| Compound | Symmetry | Case | Method | Remark | S at carrier concentration 1e+18 cm⁻³ and T = 900 K [μV K⁻¹] | S at carrier concentration 1e+19 cm⁻³ and T = 900 K [μV K⁻¹] | S at carrier concentration 1e+20 cm⁻³ and T = 900 K [μV K⁻¹] | S at carrier concentration 1e+21 cm⁻³ and T = 900 K [μV K⁻¹] |
|---|---|---|---|---|---|---|---|---|
| trigonal Ca₃TeSe₂ | P3̄m1 | valence-band holes | r2SCAN + spin-orbit coupling | - | 581 | 384 | 199 | 78 |
| hexagonal lanthanum gold tin sulfide La₃AuSnS₇ | P6₃ | electron transport | r2SCAN + spin-orbit coupling | - | -737 | -539 | -340 | -143 |
| Bi2MgS4 | C2/m | holes | r2SCAN + spin-orbit coupling | - | 722 | 529 | 333 | 153 |
| orthorhombic Ga₂GeO₅ | Pnnm | valence-band holes | r2SCAN + spin-orbit coupling | The holes are so heavy that they may hop rather than move in bands, which the calculation assumes | 834 | 636 | 437 | 241 |
| tetragonal ordered SrSe₀.₅S₀.₅ | P4/mmm | valence-band holes | r2SCAN + spin-orbit coupling | - | 688 | 490 | 298 | 145 |
| cubic intermetallic Na₂HgPb | F4̄3m | electron transport | HSE06 + spin-orbit coupling | - | -65 | -66 | -70 | -81 |
| tetragonal sodium alanate | I4₁/a | electron transport | HSE06 + spin-orbit coupling | - | -740 | -542 | -349 | -176 |
| rock-salt scandium nitride | - | valence-band holes | HSE06 + spin-orbit coupling | - | 472 | 438 | 248 | 92 |